| formula | symmetry | case | functional | remark | E_vac − E_F [eV] |
|---|---|---|---|---|---|
| NiScSi3 | Cmmm | (100) slab, 7.6 Å thick film | vdW-DF-cx | - | 4.49 |
| Mg2YIn3 | Cmmm | (100) surface, 9.0 Å film | MS0 | - | 3.84 |
| IrYCa | F-43m | (110) slab, 11.9 Å thick film | DFT-r2SCAN | - | 3.04 |
| SnAsTe3 | R3m | free-standing 2D crystal, 3-layer stack | DFT (LDA) | - | 5.10 |
| PtFeO2 | - | (11-20) film, about 8 Å thick (on the ordered crystal's own axes), with Ni for the outermost Fe | DFT-HSE06 | doubtful: the cells may be in different spin or electronic states, so their differences needn't come from the stated change | 4.41 |
| CeH2P2O6 | - | tantalum on the cerium site in a sheet, site fraction 1/4 | GAM | - | 5.78 |
| Sr3CaZn2 | P4/mmm | (110) surface, 10.9 Å film | DFT-HSE06 | - | 2.72 |
| Mo2W3Nb | Imma | (110) slab, 8.1 Å thick film | DFT-PBEsol | - | 4.10 |
| CuNi2Zr | I4/mmm | (100) slab, 3.8 Å thick film | DFT (LDA) | - | 4.13 |
| GaSc4GeC2 | P-6m2 | (11-20) slab, 6.5 Å thick film | HISS | - | 2.61 |
| ScGeO | P4/nmm | (100) surface, 7.4 Å film | vdW-DF-C09 | - | 3.81 |
| LaBa3S4 | P2/c | (110) slab, 11.1 Å thick film | DFT-r2SCAN | - | 1.39 |
| ZrKTe2 | - | slab model of the (11-20) surface, thickness ≈ 8 Å, indices referred to the ordered cell | HSEsol | - | 3.44 |
| AlAgCo | I4mm | (100) slab, 8.7 Å thick film | DFT-PBEsol | - | 4.20 |
| InLaMgSr | - | slab model of the (110) surface, slab thickness of about 14 Å | vdW-DF2 | - | 3.44 |
| Zn5Pd | - | slab model of the (010) surface, thickness ~12 Å, Mg replacing the outermost Zn atoms | DFT-HSE06 | - | 3.49 |